Calculated properties

Within r²SCAN + Kubo-Greenwood on PBEsol geometries, site-exchange disorder in vanadium disilicide (VSi2) (space group P6222, No. 180) (long-range order 0.76, with 1 for full order and 0 for random, initialized ferromagnetically, frozen ions, averaged over directions, 1/ρ = 1/ρ↑ + 1/ρ↓) (remark: not checked against measurements; spin mixing could raise it; the host has few or slow carriers, so it may be off severalfold; this functional tends to overestimate metals' moments) is found to have a ρ_res of 215 μΩ-cm. Randomly distributed substitutional Cl on Rh sites in rhodium aluminide (RhAl) (space group Pm-3m, No. 221) (mean over directions with stationary atoms, defect-to-lattice-site ratio 11.8:100, or 24% of the rhodium positions) was studied in r²SCAN + Kubo-Greenwood on PBEsol geometries (remark: the lattice partly rebuilt itself on relaxing; a cell changed shape, which a film might not allow; not fully relaxed), where its ρ_res equals 286 μΩ-cm and its ρ_res/c (c = defect concentration) equals 24 μΩ cm per % of sites. Randomly distributed substitutional Ni on Co sites in cobalt disilicide (CoSi2) (space group Fm-3m, No. 225) (mean over directions with stationary atoms, defect-to-lattice-site ratio 5.8:100, or 17% of the cobalt positions) was studied in LDA + Kubo-Greenwood on PBEsol geometries (remark: the extrapolation to zero broadening is over 20% unsure), where its ρ_res equals 3.5 μΩ-cm and its ρ_res/c (c = defect concentration) equals 0.60 μΩ cm per % of sites. Within LDA + Kubo-Greenwood on PBEsol geometries, randomly distributed substitutional Ni on Al sites in trinickel aluminide (Ni3Al) (space group Pm-3m, No. 221) (defects on 2.9 out of 100 sites in the crystal or 12% of aluminum positions, ferromagnetic start, no atomic motion, orientational average, majority and minority spins conducting in parallel) (remark: the extrapolation to zero broadening is over 20% unsure; spin mixing could raise it; spin-orbit coupling, which is left out, would probably raise it; functionals differ widely on it; any ferromagnetism of this host is weak, and may not be real) is found to have a ρ_res of 40.8 μΩ-cm and a ρ_res/c (c = defect concentration) of 14 μΩ cm per % of sites.